First-principles data

BEEF-vdW predicts that Au2BaO4 (space group #88) (-1.2% [001] uniaxial strain) has an energy relative to the unstrained structure of 1.070 meV/atom and a uniaxial stress (tension positive) of -1.726 GPa.
CHGNet 0.3.0+D3(BJ) (machine-learned potential) predicts that NaIn3P2Te2 (space group P-4m2) (-1% biaxial strain in the (001) plane) has an energy relative to the unstrained structure of 0.189 meV/atom and an average of the two in-plane principal stresses (tension taken as positive) of -0.089 GPa.
PBEsol predicts that Zn2Be3SeTe4 (space group #160) (ε = -2.25% along [11-20], all other strain components zero) has an energy relative to the unstrained structure of 4.121 meV/atom and a uniaxial stress (tension positive) of -2.579 GPa.
vdW-DF3-opt2 predicts that BaCaMgTe3 (space group Cmcm) (-1.5% biaxial strain in the (100) plane) has an energy relative to the unstrained structure of 2.435 meV/atom and an average of the two in-plane principal stresses (tension taken as positive) of -0.760 GPa.
MACE-MPA-0+D3(BJ) (machine-learned potential) predicts that SeO2 (space group P42/mbc) (-2% biaxial strain in the (001) plane) has an energy relative to the unstrained structure of 2.737 meV/atom and an average of the two in-plane principal stresses (tension taken as positive) of -1.592 GPa.
MEAM (force field) gives B2 FeCo (space group #221) (+1.2% biaxial strain parallel to (110)) an energy relative to the unstrained structure of 4.296 meV/atom and an average of the two in-plane principal stresses (tension taken as positive) of 4.778 GPa.
PBEsol predicts that Ca4N2ClI (space group #166) (+2.4% biaxial strain parallel to (11-20)) has an energy relative to the unstrained structure of 8.726 meV/atom and an average of the two in-plane principal stresses (tension taken as positive) of 2.762 GPa.
SevenNet-l3i5 (machine-learned potential) gives Sc3YO8 (space group #8) (-0.8% biaxial strain parallel to (010)) an energy relative to the unstrained structure of 1.040 meV/atom and an average of the two in-plane principal stresses (tension taken as positive) of -1.808 GPa.
rVV10 gives bismuthinite (Bi2S3) (space group #62) (+0.75% biaxial strain parallel to (100)) an energy relative to the unstrained structure of 0.707 meV/atom and an average of the two in-plane principal stresses (tension taken as positive) of 0.575 GPa.
r2SCAN+D3(BJ)-ATM predicts that Ba3Sc2Cu2O5S2 (space group I4/mmm) (-2.25% uniaxial strain along [001]) has an energy relative to the unstrained structure of 1.992 meV/atom and a uniaxial stress (tension positive) of -1.730 GPa.
PBEsol gives Al6P5As (space group #21) (+0.8% [010] uniaxial strain) an energy relative to the unstrained structure of 0.330 meV/atom and a uniaxial stress (tension positive) of 0.657 GPa.
PET-OMat-S+D3(BJ) (machine-learned potential) predicts that Al4InPAs4 (space group #160) (+3% biaxial strain in (0001), no Poisson relaxation) has an energy relative to the unstrained structure of 20.99 meV/atom and an average of the two in-plane principal stresses (tension taken as positive) of 4.511 GPa.